{"formula": "W3Al2", "sg": "P4/mbm", "case": "using the Ta3Al2 cell parameters", "xc": "r²SCAN", "density of states within about 0.2 eV of the Fermi level [states/eV per atom]": 0.705}
{"formula": "Cs2NaGaH6", "sg": "Fm-3m", "xc": "MS-PBEl", "volume [Å³ per atom]": 16.6}